First-principles data

clean AlN(101̄0) surface, etch step *AlCl + Cl2(g) → *AlCl-Cl + Cl (on 1 Al), where Cl is shared with Al (Cl2 splitting its Cl-Cl bond; once the site has reacted with 1 Cl2), 0.93 nm² cell by HSE06-D3(BJ)//r2SCAN+rVV10 (remark: not checked against measurements; a higher saddle may lie on the way; a lower path may exist; a spin crossing wasn't calculated; its electronic state is in doubt; the saddle covers only a later part of the step) -> forward barrier from the starting geometry of the path 0.06 eV, transition-state energy minus the sum of the isolated reactant energies -2.90 eV
single Mo adatom on the Al(111) surface whose outermost layer is one-quarter Mn by transition-state theory on r2SCAN+rVV10 (remark: not checked against measurements; the adatom is metastable, as it's lower once it enters or rearranges the surface; the adatom is partly embedded, or the surface buckles under it; the added element's arrangement is assumed; the prefactor is assumed, and may be tenfold off) -> rate per path of the adatom exchange mechanism with a surface-layer atom at 25 °C 1.4e+06 s⁻¹, rate per path of the adatom exchange mechanism with a surface-layer atom at 100 °C 3.8e+07 s⁻¹, rate per path of the adatom exchange mechanism with a surface-layer atom at 250 °C 1.8e+09 s⁻¹, rate per path of the adatom exchange mechanism with a surface-layer atom at 400 °C 1.6e+10 s⁻¹
clean Ge(100)-p(2×2) with buckled dimers, N atom (in NH2; bonded to 2 H, and to Ge of the surface) of the adsorbed product of the step NH3 → NH2* + H* (NH3 dissociates at a bond to H), coverage 0.78 per nm² by PBEsol ΔSCF on r2SCAN+rVV10 geometries (remark: the product may have lower forms) -> EB(N 1s) (adsorbate-free surface E_vac = 0, calibrated to one experimental line) 402.57 eV
zinc-blende ZnS(110), with one H2S for each top Zn, a third of them split into SH and H, Cl atom (in Cl5Si2; bonded to Si; accepting an H bond from S; one of 5 alike) of the adsorbed product of the step S-H* + Si2Cl6 → S-Si(SiCl3)Cl2* + HCl (SiCl3 = trichlorosilyl), coverage 0.82 per nm² by HSE06 ΔSCF on r2SCAN+rVV10 geometries (remark: not checked against measurements; the surface is metastable, as it has a lower form; the product may have lower forms) -> Cl 2p3/2 binding energy minus that of Cl bonded to Si in gaseous Si₂Cl₆ -1.68 eV
orthorhombic titanium monosilicide (Pnma), vacancy-mediated tantalum diffusion, on Ti's site, paired with a vacancy of Ti, axes b < c < a by PBEsol on r2SCAN geometries (remark: not checked against measurements) -> binding energy of the solute–vacancy pair (positive values mean binding) 0.11 eV
zinc-blende InP (F-43m), P on In's site, charge +1, Td symmetry, local vibrational mode: the 4th highest of 4, 3-fold degenerate, in a phonon gap by r2SCAN (remark: the structure changed as it relaxed; the cell may be too small) -> fraction of the mode's kinetic energy localized on the defect's P atom 0.34, mode kinetic energy fraction on the largest contributor of the 3 P neighbors 2.35 Å from the defect's P 0.12, 2nd largest fractional contribution to the kinetic energy of the mode among the 3 phosphorus atoms 2.35 Å from the defect's phosphorus atom 0.11, E_kin(atom)/E_kin(mode) for one P at 2.36 Å from the defect P 0.11, weight in the mode's kinetic energy distribution (KED) of a single P at 2.35 Å from the defect P, 3rd highest of 3 such atoms 0.10
one Ca atom on free-standing monolayer 1T-HfS2 with two S vacancies, one in each face and as close as they can be by r2SCAN+rVV10 (remark: this method missed its lab check) -> depth of the deepest binding site below the free-atom energy (positive if bound) 3.33 eV, relative energy of the permeation transition state (reference: isolated atom) -1.16 eV, formation energy at the most stable site, referenced to bulk Ca -1.09 eV, energy at the through-sheet saddle point with respect to bulk calcium 1.08 eV, ΔE at the most stable site, relative to an adatom on the defect-free sheet 0.35 eV, energy change from an adatom on the pristine sheet to the transition state for crossing the sheet 2.52 eV
a-In–Ga–Zn–O with cation ratio In:Ga:Zn = 2:1:2, Ga atom (bonded to 4 O; 2.35 Å from the defect) at an O vacancy holding two H (charge +2; as one H on metal and a hydroxyl; the missing O was bonded to 1 In, 1 Ga and 1 Zn; nearest metals Ga at 1.7 Å, In at 2.3 Å, Zn at 2.4 Å, In at 3.3 Å and Zn at 3.4 Å) by LAK on r2SCAN geometries (remark: such values missed their lab check; a learned potential made the glass) -> ⁷¹Ga quadrupole coupling constant (C_Q) 29.1 MHz
Al(CH₃)₂Cl* → Al(CH₃)Cl* + CH₃* on Al-terminated Al₃Ti(110) with 8.6 CH₃ nm⁻² preadsorbed, 1.4 nm² cell by rev-vdW-DF2 (remark: this method missed its lab check on clean surfaces' barriers; the layer has a lower arrangement that the search missed; the surface itself rearranges; the layer rearranges into a lower form than its reference; the layer is metastable; no saddle, as the path falls straight to the products; a reactant or product has no intact minimum) -> E_max(proposed path) − E(gas-phase reactant) 0.76 eV
the reaction Rh(EtCp)(cod)* → Rh(cyclo[C(CHCH3)CHCHCHCH])(cod)* + H* on Rh(211) precovered with 1.1 (EtCp) per nm², 1.78 nm² cell, cod: 1,5-cyclooctadiene by harmonic transition-state theory on optB88-vdW//rev-vdW-DF2 (remark: the same calculation in rev-vdW-DF2 missed its lab check on clean surfaces' barriers; an adsorbate's ring lies on the surface, and has nearly left its metal; may be too fast, as any rise to the separated fragments isn't counted) -> log10(kf/s⁻¹) at 200 °C 3.8, log10(kf/s⁻¹) at 300 °C 5.2, log10(kf/s⁻¹) at 400 °C 6.2
wurtzite AlN(0001) thin film sandwiched between WSi₂(110) electrodes under short-circuit conditions, 8 cation planes thick, tetragonal WSi2 strained to fit the film, abrupt single-domain model, polarized from bottom to top, with one N vacancy in the outermost layer at the top interface, one per 75 Å², neutral cell by r2SCAN+rVV10 (remark: not checked against measurements; an electrode reconstructed) -> uncorrected E_form per vacancy with μ set by N₂ at 0 K 3.66 eV, electron donation from the defect to the bottom electrode (BE) atoms by Bader partitioning 0.02, number of electrons accepted from the defect by the atoms of the top electrode itself, from Bader charge analysis 0.27
isolated neutral Ta–Hg atom pair, lowest electronic state found, classical scattering by the repulsive part of the potential, by centre-of-mass energy by scalar-relativistic Hartree-Fock (remark: not checked against measurements) -> momentum-transfer cross section at 100 eV 5.73 Å², momentum-transfer cross section at 300 eV 3.74 Å², momentum-transfer cross section at 1000 eV 2.23 Å², momentum-transfer cross section at 3000 eV 1.31 Å²
Ni (Fm-3m), interstitial S, ferromagnetic, most stable site, S next to 6 Ni, S taken from S2 gas by RPBE (remark: not checked against measurements) -> heat of solution without zero-point correction 1.40 eV, ZPE-corrected solution energy 1.46 eV
V_O–2F complex near the o-HfO₂(100)/a-SiO₂ interface, 0.7 Å into the orthorhombic HfO2 from interface 1 by TASK (remark: one site in one model; shallow levels aren't counted; includes a wider rearrangement of the stack) -> thermodynamically stable charge state at EF = E_VBM of orthorhombic HfO₂ 2 e, favored charge state at EF = EC of orthorhombic HfO₂ -2 e
monoclinic gallium sesquioxide, magnesium atom occupying a gallium lattice site adjacent to a zinc atom occupying a gallium lattice site (Mg_{Ga}–Zn_{Ga}), charge -1, spin 1/2, on the Ga site with 4 O at a mean 1.84 Å and the Ga site with 6 O at a mean 2.00 Å, about C1 symmetry, nucleus: O with 1 Ga at 1.88 Å, 1 Zn at 1.99 Å and 1 Mg at 2.07 Å, with the most spin by HSE06 -> isotropic part of the ¹⁷O hyperfine tensor -58.8 MHz, anisotropic ¹⁷O hyperfine coupling constant b (A∥ = a + 2b) -123 MHz, ¹⁷O quadrupolar coupling constant CQ -12.3 MHz, EFG asymmetry parameter η 0.29, net unpaired spin inside the atomic Voronoi polyhedron 0.807 electrons, s-orbital spin population in the atom's PAW sphere 0.013 electrons
a-InGaO (In:Ga = 3:1), O atom (bonded to 4 In; 3.24 Å from the defect) at an O vacancy holding one H (charge -1; as H on metal; the missing O was bonded to 3 In and 1 Ga; nearest metals Ga at 1.7 Å, In at 1.9 Å, In at 2.4 Å, In at 2.5 Å and In at 3.6 Å) by r2SCAN (remark: such values missed their lab check; a learned potential made the glass; it may ionize in a larger cell; metals trap two of the electrons, and in HSE06 such forms are almost never as stable as charge +1) -> electric quadrupole coupling constant C_Q of the O-17 nucleus -2.16 MHz, EFG asymmetry parameter η 0.80
third transition state in the aqueous cleavage of the Si-O bond of Si(OSiH3)(OH)F-OSiH3 (a cluster model of SiO2) by two HF, 3 further explicit waters, etchant at 1 mol/L, its parts already together, associative path; at this point: Si-O breaks by B3LYP-D4/C-PCM -> length of the Si–O bond to the leaving group 2.265 Å, modulus of the imaginary frequency ωi 156 cm-1
HCOO(ads) on Ru(0001) at a preadsorbed DMBD coverage of 1.3 nm⁻², 1.59 nm² cell, dmbd: 2,3-dimethylbutadiene by RPBE//rev-vdW-DF2 (remark: the same calculation in rev-vdW-DF2 missed its lab check on clean surfaces; the clean surface's cell may differ in width) -> ΔE_ads relative to the clean surface (positive = weaker adsorption) 0.04 eV
SiHF₂(ads) → SiF₂(ads) + H(ads) on Si-terminated Mo₅Si₃(110) by harmonic transition-state theory on RPBE//rev-vdW-DF2 -> log10(kf/s⁻¹) at 200 °C 5.1, log10(kf/s⁻¹) at 300 °C 6.5, log10(kf/s⁻¹) at 400 °C 7.6, log10(k_rev/s⁻¹) at 300 °C, per site at unit coverages 5.7
4H-carborundum (P6₃mc), silver atom occupying a silicon lattice site (Ag_{Si}), 4H polytype, charge +1, spin 1, on the hexagonal site of Si, about C1 symmetry, nucleus: Ag with 4 C at 2.12 to 2.15 Å, part of the defect, 2.14 Å from the atom with the most spin by PBEsol on HSE06 geometries (remark: transition-metal guests' couplings missed their lab check; the orbital term is left out, and may be large) -> axial component b of the ¹⁰⁷Ag hyperfine tensor (A∥ = A_iso + 2b) 8.33 MHz
InGaZnO₄ with an amorphous structure, one Ar atom, at one cell's lowest site, centred 2.29 Å from the nearest atom of the undisturbed glass, closest contact Ar to Zn 2.83 Å by r2SCAN+rVV10 (remark: not checked against measurements; a learned potential made the glass; bonds of the glass change) -> solution energy E_sol (gas-phase reference, negative = bound) 0.49 eV, zero-point vibrational energy (ZPVE) correction to the solution energy 0.03 eV
Pd segregant at the Ti-terminated Rh(111)/TiN(111) coincidence interface, substituting on the most compressed Rh site, one solute atom per 1.00 nm², matched at 16:13 surface cells, rotated by 13.9°, TiN strained by -0.4% and -0.4% by r2SCAN (remark: not checked against measurements; an idealized interface, with no sites tried inside the TiN) -> dopant or impurity segregation energy, bulk Rh substitutional site as zero (negative if trapped) -0.12 eV
single Bi adatom on a MoSe₂ monolayer by PBEsol (remark: the same calculation in r2SCAN+rVV10 missed its lab check on barriers; a closer site of lower spin may have been missed) -> lowest hopping diffusion barrier 0.062 eV
reaction Sc(Me-amd)3* → Sc(Me-amd)2* + Me-amd* on Sc/Si-terminated ScSi(010) (axes c < a < b), Me-amd: N,N'-dimethylacetamidinate by optB88-vdW//rev-vdW-DF2 (remark: the same calculation in rev-vdW-DF2 missed its lab check; DFT didn't follow the whole path) -> forward activation barrier from the adsorbed reactant 0.85 eV, transition-state energy referenced to the vapour-phase reactant -3.46 eV